First-principles data

[vdW-DF2] adsorbed SiH2 on bare Mo(110), coverage 0.89 per nm², intact (remark: at best metastable, as a reacted form is lower in r2SCAN+rVV10): shortest bond from adsorbate Si to surface Mo = 2.51 Å